Calculated properties

[r²SCAN] cubic NaLi2Sb (space group Fm-3m, No. 225), neutral Li antisite on the Sb site, 32-atom cell, from the pure elements: formation energy = 4.16 eV
[vdW-DF2] trigonal Sn5Ge7 (space group P3, No. 143): mean density of states in a window of roughly ±0.4 eV centred on E_F = 0.130 states/eV per atom
[HSE] SrTa4O11 (space group P6322), Cr substituting for Ta (site 1 of 2), 1 in 8: unit-cell edge length a = 6.222 angstrom, c-axis lattice parameter = 12.14 angstrom, ⟨d_NN⟩ (dopant site, 6-fold coordination) = 1.852 angstrom, ΔV_atom/V_atom = -2.495 %
[SevenNet-l3i5 (machine-learned potential)] monoclinic Ta4Mo3 (space group C2/m, No. 12): lowest optical-branch frequency at the BZ center (negative for an imaginary mode) = 76.65 cm^-1
[MGGAC] InGaAs2 (space group Pmc21), (010) surface, 21.6 Å film: ionization potential = 5.39 eV
[GGA-PBEsol] NaCl-type PuP, As-on-P substitution, 1 in 16: substitution energy E_sub = 0.40 eV
[HSE] CaCO3-IIIb, (001) slab, 12.4 Å film (remark: doubtful: it includes the strain energy of another functional's geometry): surface energy γ = 0.40 J m⁻² [measured: CaCO3 (R-3c): surface energy 0.23 J/m² (experimental)]
[BEEF-vdW] NiNb2S4Se2, Te-on-S substitution (next to 3 Nb) in a sheet, 1 in 12: mean density of states in a window of roughly ±0.4 eV centred on E_F = 0.221 states/eV per atom
[r²SCAN] orthorhombic Ga2GeO5 (space group Cmcm, No. 63), (001) slab, 14.4 Å film: theoretical bandgap energy = 3.16 eV
[DFT-LDA] orthorhombic ordered Cd0.75Zn0.25S (space group Amm2, No. 38), neutral Cd vacancy defect (site 1 of 2), 32-atom cell: total spin magnetic moment of the cell = 0.000 Bohr magnetons, maximum atom-resolved spin moment = 0.000 Bohr magnetons
[GGA-PBEsol] Rh2InSn, (100)-oriented slab, about 9 Å thick ({110} on the underlying cubic axes), with Mg for the outermost In: mean density of states in a window of roughly ±0.2 eV centred on E_F = 0.659 states/eV per atom
[MVS] cubic AgBC4N4 (space group P-43m, No. 215): electron band mass = 2.49 m0
[Stillinger-Weber (force field)] monoclinic ZnCdHg3S2Te3 (space group Pm, No. 6): B_0 = 52 GPa
[vdW-DF3-opt2] cubic BaNiSb (space group P2_13, No. 198), (001) slab, 13.6 Å film (remark: doubtful: it includes the strain energy of another functional's geometry): surface energy γ = 0.74 J m⁻²
[PET-OMat-S (machine-learned potential)] tetragonal TiTaRu6 (space group P4/mmm, No. 123), neutral Ru antisite on the Ta site, 32-atom cell, from the pure elements: formation energy = 0.93 eV
[r²SCAN+rVV10] orthorhombic MoRu2Ni (space group Imm2, No. 44), (100) slab, 4.1 Å film: electron work function = 4.38 eV
[SOGGA11] trigonal Nb6FeSn2 (space group P31m, No. 157), Sb-on-Sn substitution, 1 in 6: mean density of states in a window of roughly ±0.4 eV centred on E_F = 0.782 states/eV per atom
[r²SCAN] monoclinic Ni8Cu2Au (space group C2/m, No. 12): mean density of states in a window of roughly ±0.4 eV centred on E_F = 1.066 states/eV per atom, near-E_F spin polarization = -69.48 %, maximum atom-resolved spin moment = 0.735 Bohr magnetons
[r²SCAN+D3(BJ)] trigonal InBSb2 (space group P3m1, No. 156), (11-20) slab, 4.0 Å film (remark: doubtful: it includes the strain energy of another functional's geometry): surface energy γ = 0.32 J m⁻²
[r²SCAN+D3(BJ)] 1T-TiSe2, Si-on-Ti substitution, 1 in 9: mean density of states in a window of roughly ±0.4 eV centred on E_F = 0.265 states/eV per atom
[vdW-DF2] Ni2SnSb (space group Pmmn), Cd substituting for Sb, 1 in 8 (remark: doubtful: it includes the strain energy of another functional's geometry): substitution energy E_sub = 0.11 eV
[GGA-PBEsol] tetragonal Pb2CdSnTe4 (space group P4mm, No. 99), (110) slab, 6.3 Å film: surface energy γ = 0.18 J m⁻²
[GGA-PBEsol] tetragonal VCr4Al (space group P4/mmm, No. 123), (101) slab, 8.2 Å film: mean density of states in a window of roughly ±0.2 eV centred on E_F = 0.975 states/eV per atom, maximum atom-resolved spin moment = 0.000 Bohr magnetons
[GGA-PBEsol] orthorhombic ordered In0.8Ga0.2Te (space group Immm, No. 71), (100) slab, 8.6 Å film (remark: doubtful: this method may have relaxed the cell to another structure than the given one): electron work function = 4.56 eV